First-principles data

[r2SCAN meta-GGA] Sc6MoAs2 (P-62m): reflection dip wavelength λ_dip = 430 nm, dip reflectance = 38 %